DFT results

MS0 gives a neutral Ti vacancy (next to 6 N) in Ti3GaCN (P-3m1) (48-atom cell, from the pure elements) (remark: doubtful: it includes the strain energy of another functional's geometry) a formation energy of 2.89 eV.
DFT-r2SCAN gives a neutral Co-on-Al antisite (next to 6 Al, 3 Co and 3 Cu) in IrCoCu2Al6 (P3m1) (40-atom cell) (remark: doubtful) a net spin moment of the cell of 2.748 μB.
v2-sregTM predicts that the (11-20) surface of Ti₂InN (R-3m) (9.2 Å thick layer) has a density of states within about 0.2 eV of the Fermi level of 0.565 states/eV per atom.
DFT-PBEsol predicts that Si3Ge2C3 (C2) has a volume of 13.2 Å³ per atom.
DFT-HSE06 gives the (010) surface of BaWN₃ (C2/m) (3.9 Å thick layer) a surface energy of 0.68 J/m².
r²SCAN-L gives Ca₃Ni₇Si₂ (R-3m) (remark: doubtful: it includes the strain energy of another functional's geometry) a formation energy of -0.38 eV per atom.
Experimentally, undoped SiC (4H, P63mc) has a band gap of 3.23 eV (approximate). GFN1-xTB (tight binding) predicts that Si-site Be (Be_Si) (site 1 of 2) in 4H-SiC (1 out of 36) has a calculated widest gap near the Fermi level of 2.352 eV and a calculated gap between filled and empty levels of 0.000 eV.
DFT-PBEsol gives Ni₂MnFe (P4/mmm) a lattice constant a of 2.460 Å, a lattice constant c of 3.538 Å, a density of 8.845 g/cm³, a mean distance to the nearest neighbour of 2.460 Å, a mean distance from Fe to its 12 nearest neighbours of 2.474 Å and a mean distance from Mn to its 12 nearest neighbours of 2.474 Å.
rVV10 gives a 2D form of UNI (P4/nmm) (2 ML) a cleavage energy of 0.38 J/m².
r²SCAN+rVV10 gives a neutral Zn interstitial (Znᵢ) in ZnPo (F-43m) (32-atom supercell, Zn-rich conditions) (remark: doubtful) a formation energy of 1.69 eV.
DFT-HSE06 predicts that the (100) surface of In₃Al₂P₃As₂ (Imm2) (8.2 Å thick layer) has an ionization potential of 5.56 eV.
DFT-PBEsol predicts that the (110) surface of FePd₂Cu (P4/mmm) (3.8 Å thick layer) has a net magnetic moment of 0.97 μB per atom.